First-principles data

reaction of SiHCl2OCH3 with CH3OH to form SiHCl(OCH3)2 and HCl in the gas phase by PBE0-D3(BJ)//ωB97X-D3(BJ) → enthalpy of reaction at 298 K -11.2 kJ mol⁻¹
CH4 adsorbed on Ge(100)-(2×1), with one SH and one H on each dimer, and every SH on the same side of the row, coverage 0.78 per nm², intact by r2SCAN+rVV10 → net charge of the adsorbed species by Bader partitioning -0.01 e, adsorption-induced change in vacuum level, ΔE_vac -0.04 eV
β-Si3N4(0001) with 6.0 NH2 and 6.0 NH per nm², N atom (in NH; bonded to H, and to N of the surface; accepting an H bond from N) of reacted atomic N (turned into NH (with H from the slab, on N)), coverage 0.67 per nm² by PBEsol ΔSCF on r2SCAN+rVV10 geometries (remark: its lab check passed, but had no case like this; other products may be lower; less sure, as electrons probably drifted into a level that the hole pulls down; about the mean of a spin-split line) → N 1s BE (vs. E_vac of the adsorbate-free surface, one-point calibration to experiment) 402.47 eV, nitrogen 1s core-electron binding energy shift (ΔCEBE) from the same level in the substrate 1.92 eV
amorphous mixed oxide of indium, gallium and zinc in the atomic proportions 1:3:6, In atom (neighbours O at 2.10, 2.10, 2.11, 2.28 and 2.32 Å; nearest metal Zn at 3.11 Å; 4.26 Å from the defect) at an O vacancy holding one H (charge 0; as H on metal; the missing O was bonded to 1 In, 2 Ga and 1 Zn; nearest metals Zn at 1.7 Å, Ga at 1.9 Å, Ga at 2.3 Å, In at 2.7 Å and Ga at 3.2 Å) by DFT (r2SCAN) (remark: a learned potential made the glass; it may ionize in a larger cell; this form is never the stable one in HSE06) → atomic s spin population ρs in the PAW sphere 0.011 electrons, α minus β p-electron population in the atom's PAW sphere 0.003 electrons, l = 2 spin population in the atom's PAW augmentation sphere 0.000 electrons
N on O's site with added H near the interface of amorphous SiO2 on amorphous InGaZnO4, 6.3 Å into the amorphous InGaZnO4 from interface 2 by TASK (remark: one site in one model; shallow levels aren't counted; the passivant doesn't stay bonded at the defect; includes a wider rearrangement of the stack; a more oxidized form may be more stable) → q(EF = E_VBM), a-InGaZnO4 6 e, most stable charge state when EF lies at the CBM of a-InGaZnO4 0.00 e
Pt/Rh(100), single adatom at a close-packed step by r2SCAN+rVV10 (remark: this method missed its lab check on metal adatoms; the program warned about an electronic state; the slab's magnetism may be an artefact) → adsorption energy of the adatom attached to the step from the lower terrace, free-atom reference (negative = bound) -6.145 eV
P-doped InAs (F-43m, 2.8×10²⁰ cm⁻³, 1.56% of As sites substituted), periodic doping, neutral charge state, lattice vectors held at pristine r2SCAN+rVV10 values, SOC off by TASK on r2SCAN geometries (remark: not checked against measurements) → EV(doped) − EV(undoped) with the host cores aligned -0.006 eV, retained spectral weight at the valence band maximum (VBM) 100 %, phosphorus character of the valence band edge 0.9 %, CBM shift upon doping, with host-core alignment 0.001 eV, unfolded weight at the conduction band edge Ec 100 %, proportion of the CBM wavefunction residing on P 0.8 %
the reaction SiH3CH3* → CH3* + SiH3* on Si-terminated tetragonal MoSi2(112) precovered with 6.5 Br per nm², 1.24 nm² cell by optB88-vdW//rev-vdW-DF2 (remark: the same calculation in rev-vdW-DF2 missed its lab check on clean surfaces' barriers; the surface itself rearranges; the layer has a lower arrangement that the search missed; the layer rearranges into a higher form than its reference, and a lower one may exist) → barrier height from the adsorbed reactant to the transition state 2.48 eV